At the MEAM (force field) level, Ca in Im-3m shows an energy relative to the fcc structure of 26.20 meV/atom.